Calculated properties

amorphous InGaZnO4 (cooled at 3 K/ps), Zn atom (bonded to 4 O; 2.73 Å from the defect) at an O vacancy holding one H (charge -1; as H on metal; the missing O was bonded to 2 In and 1 Zn; nearest metals In at 1.8 Å, In at 1.8 Å, Zn at 2.0 Å, Ga at 3.0 Å and Ga at 3.4 Å); DFT-r2SCAN (remark: such values missed their lab check; a learned potential made the glass; metals trap two of the electrons, and in HSE06 such forms are almost never as stable as charge +1); quadrupole coupling C_Q of ⁶⁷Zn 34.6 MHz; field-gradient asymmetry η 0.62
α-quartz SiO2 in P3221, Al on Si's site next to interstitial Cu, charge +1, spin 1/2, about C1 symmetry, nucleus: Si with 4 O at 1.59 to 1.64 Å, 2.8 Å from the atom with the most spin; DD-PBE0 on HSE06 geometries (remark: the isotropic part lacks core polarization); isotropic ²⁹Si hyperfine coupling a 2.30 MHz; axial ²⁹Si hyperfine coupling b (A∥ = a + 2b) 0.48 MHz